Crystal & System & Theory & Remark & Result \\
\hline
α-cristobalite SiO2(101) with 4.9 single silanols per nm² & etch step (*NH)(*O)2SiF + HF(g) + HF(g) → (*O)2SiF2···*NH2 + HF(g) (HF adding across the Si-N back bond, with a second HF as the proton's relay; NH in place of one of the site's O neighbours), 1.63 nm² cell & rev-vdW-DF2//r²SCAN+rVV10 & r2SCAN+rVV10 missed its lab check on barriers & barrier height measured from the adsorbed state 0.51 eV; transition state energy with respect to the separated reactants -0.48 eV; backward barrier from the adsorbed product state 0.28 eV \\
free-standing (111) slab of polar orthorhombic (Pca21) ZrO$_2$ with 5 cation layers & polar direction [001], 1×2 periodicity, adsorbed F⁻ (positive face) and F substituting for lattice O (negative face), each at 1 per 92 Å² cell & r²SCAN+rVV10 & not checked against measurements; the k-mesh can miss a band edge & electron affinity from the bulk CBM at the positive polar surface 2.77 eV; electron affinity from the bulk CBM at the negative polar surface 3.30 eV \\